r2SCAN+SOC gives K4Pt2SeS3 (C2) an energy of mixing ΔE_mix (reference states: K2PtSe2 and K2PtS2, both in space group Immm) of 4.681 meV atom⁻¹.